Computed values

Formula & Symmetry & System & Theory & Remark & Result \\
\hline
Ni6SbS2 & I4mm & - & PBE & - & density of states within about 0.2 eV of the Fermi level 0.906 states/eV per atom \\
ordered PtPdGe0.5Si1.5 & Pm & - & LDA & - & density of states within about 0.2 eV of the Fermi level 0.247 states/eV per atom \\
In2O (indium oxide) & Pn-3m & - & PBE & - & density of states within about 0.2 eV of the Fermi level 0.510 states/eV per atom \\
TaMoSe4 (tantalum molybdenum selenide) & P2/m & - & rSCAN & - & density of states within about 0.2 eV of the Fermi level 0.515 states/eV per atom \\
Ta2W2CN3 & Imm2 & uniaxial ε_[100] = +2.4%, ε_⊥ = 0 & SCAN & - & density of states within about 0.2 eV of the Fermi level 0.236 states/eV per atom \\
InGaNSb & P3m1 & +1% biaxial strain in the (0001) plane & PBE & - & density of states within about 0.2 eV of the Fermi level 0.194 states/eV per atom; energy relative to the unstrained cell 1.576 meV/atom; mean in-plane stress, positive in tension 1.199 GPa \\
NiAs-type NiBi & - & +1% uniaxial deformation along [0001] & r²SCAN+SOC & - & density of states within about 0.2 eV of the Fermi level 0.658 states/eV per atom; mean Fermi velocity 5.334 10⁵ m/s; energy relative to the unstrained cell 0.435 meV/atom; uniaxial stress, positive in tension 0.743 GPa \\
Ta-Ru-Cu compound TaRuCu2 & P4/mmm & - & RPBE & - & density of states within about 0.2 eV of the Fermi level 0.664 states/eV per atom; mean Fermi velocity 3.387 10⁵ m/s \\
Ti3IrSi4 (titanium iridium silicide) & Pm & -2.25% uniaxial deformation along [100] & r2SCAN & - & density of states within about 0.2 eV of the Fermi level 0.556 states/eV per atom; energy relative to the unstrained cell 5.416 meV/atom; uniaxial stress, positive in tension -5.269 GPa \\
TiTaN2 (titanium tantalum nitride) & P3m1 & +2.4% biaxial strain parallel to (0001), zero out-of-plane strain & PBE & - & density of states within about 0.2 eV of the Fermi level 0.711 states/eV per atom; mean Fermi velocity 2.747 10⁵ m/s \\
Ni2AuAlSb2 (nickel gold aluminum antimonide) & R3m & - & r²SCAN+rVV10 & - & density of states within about 0.2 eV of the Fermi level 0.378 states/eV per atom \\
Fe-Pt-Pd-Ni compound FePtPdNi & Pmmm & -3.6% biaxial strain parallel to (010), zero out-of-plane strain & BLYP & - & density of states within about 0.2 eV of the Fermi level 0.967 states/eV per atom; mean Fermi velocity 3.017 10⁵ m/s; spin polarisation near the Fermi level -55.13 %; largest spin moment on one atom 3.025 μB \\
WHfS3Se & P3m1 & - & PBE & - & density of states within about 0.2 eV of the Fermi level 0.257 states/eV per atom \\
Pt2Al3 & P-3m1 & at 15 GPa & rSCAN & - & density of states within about 0.2 eV of the Fermi level 0.155 states/eV per atom \\
TiMoSe4 (titanium molybdenum selenide) & P-6m2 & - & PBE+D3(BJ) & doubtful & density of states within about 0.2 eV of the Fermi level 0.229 states/eV per atom \\
ThFe2H2 (thorium iron hydride) & P6/mmm & - & r2SCAN & - & density of states within about 0.2 eV of the Fermi level 0.526 states/eV per atom; spin polarisation near the Fermi level -30.88 %; largest spin moment on one atom 2.454 μB \\
ordered Si0.5Ge0.5 & P63/mmc & - & GFN1-xTB (tight binding) & - & density of states within about 0.2 eV of the Fermi level 0.500 states/eV per atom; mean Fermi velocity 6.370 10⁵ m/s; energy relative to the Imm2 structure 380.0 meV/atom \\
NiCu3Al4 & P4/mmm & - & vdW-DF-C09 & - & density of states within about 0.2 eV of the Fermi level 0.229 states/eV per atom \\
RhCo & P3m1 & +2.4% biaxial strain in the (0001) plane & rSCAN & - & density of states within about 0.2 eV of the Fermi level 1.124 states/eV per atom; mean Fermi velocity 3.195 10⁵ m/s; spin polarisation near the Fermi level -23.80 %; largest spin moment on one atom 2.068 μB \\
TiMoN2 (titanium molybdenum nitride) & P-6m2 & - & revPBE & - & density of states within about 0.2 eV of the Fermi level 0.598 states/eV per atom; mean Fermi velocity 2.499 10⁵ m/s \\
Mg-Zr-Ru-Zn compound MgZrRuZn & F-43m & - & LDA & - & density of states within about 0.2 eV of the Fermi level 0.671 states/eV per atom; mean Fermi velocity 4.171 10⁵ m/s \\
LiAu2CuSe2 (lithium gold copper selenide) & P-6m2 & - & PBE & doubtful & density of states within about 0.2 eV of the Fermi level 0.170 states/eV per atom \\
WMoC (tungsten molybdenum carbide) & I-4m2 & +0.8% uniaxial deformation along [110] & PBEsol & - & density of states within about 0.2 eV of the Fermi level 0.411 states/eV per atom; energy relative to the unstrained cell 1.080 meV/atom; uniaxial stress, positive in tension 3.584 GPa \\
rock-salt AgF & Fm-3m & +1.2% uniaxial deformation along [001] & optB88-vdW & doubtful & density of states within about 0.2 eV of the Fermi level 0.136 states/eV per atom \\